{"formula": "Cl1 Hg1", "sg": "Fm-3m", "xc": "rev-vdW-DF2", "formation energy [eV per atom]": -0.32, "experiment": "Hg2Cl2 (I4/mmm): formation enthalpy -265.22 kJ/mol (298 K)"}
{"formula": "Ga4 In1 P4 Sb1", "sg": "R3m", "xc": "HSE06 hybrid DFT", "calculated band gap [eV]": 0.40}
{"formula": "TaTe2", "case": "sheet", "xc": "DFT-LDA", "density of states within about 0.2 eV of the Fermi level [states/eV per atom]": 1.018}
{"formula": "Ag2 Ge1 Pb1 S4", "sg": "C2/m", "xc": "DFT (PBE)", "formation energy [eV per atom]": -0.15, "experiment": "Ag2 Ge1 Pb1 S4 (phase not stated): formation enthalpy -303.6 kJ/mol (298 K, saturated solid solution based on the compound, extrapolated from 240-290 C, EMF)"}